Simulation summary

Crystal	Space group	System	Functional	Remark	Result
HfFe$_4$Pt intermetallic	F$\bar{4}$3m	neutral Va$_\text{Hf}$, supercell size: 24 atoms, reference: pure elements	DFT-LDA	doubtful: it includes the strain energy of another functional's geometry	energy of formation 5.73 eV
RbNaPb2As2	P3m1	Sb substituting for Pb (site 2 of 2), 1 in 8	r2SCAN+SOC	doubtful	substitutional energy 0.51 eV
YH2Cl	P6/mmm	(11-20) surface, 11.4 Å film	r2SCAN meta-GGA	-	surface energy 0.56 J/m^2
Au$_6$Ag$_2$Ge (gold silver germanide)	Cmmm	(110) facet, d$_{slab}$ = 13.8 Å	TM	doubtful: it includes the strain energy of another functional's geometry	surface energy 1.13 J/m^2
Sc$_5$Ir$_6$Sn intermetallic	C2/m	Nb$_\text{Sc}$ (site 2 of 3), 1 in every 10 substituted	r2SCAN+SOC	-	substitutional energy 1.45 eV
GeGaSbSe	P3m1	-	HSE06+D3	doubtful: the cells may differ in a second way, such as a distortion that only some of them made, so their differences needn't come from the stated change	calculated direct band gap 1.034 eV; reciprocal of the direction-averaged inverse hole effective mass 0.394 m0
(010) CdHg$_4$SSe$_4$ surface	Imm2	d$_{slab}$ = 4.3 Å	r2SCAN meta-GGA	-	EA 4.20 eV
Ga$_4$Al$_3$AsSb$_6$	Cm	Si$_\text{Ga}$ (site 3 of 4), 1 in every 12 substituted	SOGGA	-	calculated energy gap between occupied and unoccupied states 0.000 eV
HfTa$_3$C$_2$As$_2$	P3m1	-	PET-OMat-S (machine-learned potential)	without LO-TO splitting	top zone-centre optical mode 616 cm-1
K$_4$RhO$_5$ (potassium rhodium oxide)	I4	Pd$_\text{Rh}$, 1 in every 4 substituted	r2SCAN meta-GGA	-	max. atomic spin moment m$_s$ 1.256 Bohr magnetons
La$_4$Cu$_2$O (lanthanum copper oxide)	I4/mmm	(100) facet, d$_{slab}$ = 12.3 Å	BLYP	-	calculated electronic band gap 0.00 eV
TaSe2	Cmce	sheet, 1 layer	r2SCAN+D3(BJ)	-	cleavage energy 0.42 J/m^2
In2BiSe3S	C2/m	-	r2SCAN meta-GGA	-	crystal density 5.861 g/cm3; mean NN distance 2.700 angstrom; a 14.31 angstrom; b-axis lattice constant 8.248 angstrom; cell length c 8.343 angstrom; conventional unit-cell parameter β 125.5 degrees
CoAg intermetallic	P3m1	-	DFT (PBEsol)	-	net magnetic moment μ 0.85 μB per atom
Nb3Au	Pm-3n	Lu substituting for Nb, 1 in 24	HISS	-	density of electronic states g(E) within roughly 0.4 eV on either side of the Fermi level 0.827 states/eV per atom
ScLuS$_3$ (scandium lutetium sulfide)	Pnma	-	PET-OMAD-S (machine-learned potential)	-	Voigt–Reuss–Hill shear modulus 32.26 GPa; Young's modulus (Voigt–Reuss–Hill average) 83.77 GPa; maximum zone-centre phonon frequency ω$_{max}$ of the modelled cell 343.7 cm-1; VRH Poisson's ratio 0.298; isotropic aggregate V$_P$ 4.690 km/s; S-wave velocity of the polycrystalline material 2.514 km/s
Ba$_2$Pt intermetallic	R$\bar{3}$m	-	SevenNet-l3i5 (machine-learned potential)	-	volume 49.9 Å³/atom
SiBiTe$_3$	P$\bar{3}$1m	two-dimensional crystal, 1-layer	DFT-LDA	-	EA 4.02 eV
NbW3S8	R-3m	-	SCAN+rVV10	-	density of electronic states g(E) within roughly 0.4 eV on either side of the Fermi level 0.367 states/eV per atom
CaMn$_4$Ge$_6$ (calcium manganese germanide)	I$\bar{4}$2m	-	r2SCAN meta-GGA	doubtful	elastic tensor component C$_{11}$ 148.4 GPa; elastic tensor component C$_{12}$ 23.28 GPa; elastic tensor component C$_{13}$ 47.53 GPa; elastic tensor component C$_{33}$ 207.4 GPa; elastic tensor component C$_{44}$ 44.99 GPa
(11$\bar{2}$0) rhombohedral BaCeO$_3$ surface	R$\bar{3}$c	d$_{slab}$ = 9.4 Å	r2SCAN meta-GGA	-	surface energy 0.87 J/m^2
YAlN$_2$ (yttrium aluminum nitride)	Pna2$_1$	-	r2SCAN meta-GGA	-	effective mass of electrons 0.83 m0
Rh2Pt3	I4/mmm	(110) surface, 5.8 Å film	PET-MAD-S 1.6 (machine-learned potential)	-	surface energy 2.25 J/m^2
Cu$_3$SbS$_4$	Pmn2$_1$	P$_\text{S}$ (site 2 of 3), 1 in every 16 substituted	r2SCAN+SOC	-	density of electronic states g(E) within roughly 0.4 eV on either side of the Fermi level 0.283 states/eV per atom
FeCo$_3$B$_4$ (iron cobalt boride)	Cm	-	r2SCAN meta-GGA	-	density of electronic states g(E) within roughly 0.4 eV on either side of the Fermi level 0.448 states/eV per atom; spin polarization around the Fermi energy -2.81 %; max. atomic spin moment m$_s$ 1.292 Bohr magnetons
Ba$_5$Ca intermetallic	-	(10$\bar{1}$0)-oriented film, approximately 13 Å in thickness, {11-20}-oriented in the parent hexagonal frame, strontium in place of the outermost barium	HSE06 hybrid DFT	-	calculated electronic band gap 0.00 eV
CdSiAsP	I212121	neutral P vacancy, 32-atom cell, from the pure elements	SOGGA	doubtful: it includes the strain energy of another functional's geometry	energy of formation 2.65 eV
TiRu intermetallic	-	(110)-oriented film, roughly 9 Å in thickness, outermost Ti sites occupied by Ta	DFT (PBEsol)	-	density of electronic states g(E) within roughly 0.2 eV on either side of the Fermi level 0.575 states/eV per atom
Fe$_2$Se$_3$ (iron selenide)	R$\bar{3}$c	-	DFT-LDA	doubtful: it includes the strain energy of another functional's geometry	E$_{form}$ -0.37 eV/atom
Au$_9$Sn intermetallic	C2/m	-	r2SCAN meta-GGA	-	a 9.416 angstrom; b-axis lattice constant 4.191 angstrom; cell length c 9.170 angstrom; crystal density 17.36 g/cm3; mean NN distance 2.898 angstrom; conventional unit-cell parameter β 91.64 degrees
IrRh$_3$ intermetallic	Pm$\bar{3}$m	(111) facet, d$_{slab}$ = 10.9 Å	DFT (PBEsol)	-	surface energy 2.52 J/m^2
Gd$_2$YZn$_6$Al$_6$ intermetallic	Fmmm	-	DFT (PBEsol)	-	net magnetic moment μ 0.94 μB per atom